First-principles data

r2SCAN run on CaAg3F6 [C2/m] finished: volume = 15 Å³ per atom
r2SCAN+rVV10 run on La12CoNi9Ir2Al12 [Pm] finished: volume = 21 Å³ per atom
optB86b-vdW run on Sb16IF47 [Cm], no spin finished: volume = 17 Å³ per atom
r2SCAN+rVV10 run on CsPt2Al2 [R-3m] finished: volume = 26 Å³ per atom
r2SCAN run on NiRh3 [I4/mmm] finished: volume = 13 Å³ per atom
r2SCAN run on Hf19C12Te5 [P-62m] finished: volume = 16 Å³ per atom
optB88-vdW run on CaAu(BF4)F6 [P3] finished: volume = 16 Å³ per atom
HSE06 run on CaMgAsN3 [Cc] finished: volume = 13 Å³ per atom
r2SCAN+U run on Ca7Mg2N6 [C2/m] finished: volume = 16 Å³ per atom
r2SCAN run on Cu2IBr3 [Imm2] finished: volume = 31 Å³ per atom
r2SCAN+rVV10 run on W2TeSe3 [P3m1] finished: volume = 22 Å³ per atom
r2SCAN run on NaSr5Mn6O18 [P63/mcm] finished: volume = 12 Å³ per atom